formula & space group & theory & per-atom electron population of the occupied Zr(4d) states & mean energy of the filled zirconium 4d states measured from the Fermi level [eV] & per-atom electron population of the occupied Ti(3d) states & mean energy of the filled titanium 3d states measured from the Fermi level [eV] & per-atom electron population of the occupied In(5s) states & mean energy of the filled indium 5s states measured from the Fermi level [eV] \\
\hline
Zr$_2$TiInO & P4/mmm & r2SCAN meta-GGA & 3.1 & -2.01 & 2.7 & -1.71 & 1.1 & -6.55 \\